Simulation summary

With vdW-DF2, we obtain for Ti<sub>2</sub>Mo<sub>3</sub>Se<sub>7</sub>Te<sub>3</sub> [#156] a theoretical band-gap energy of 0.0 eV.
Calculations on ordered In<sub>0.625</sub>Ga<sub>0.375</sub>As [#6] with WC (remark: doubtful: it includes the strain energy of another functional's geometry) yield an enthalpy of formation of -0.2 eV/atom.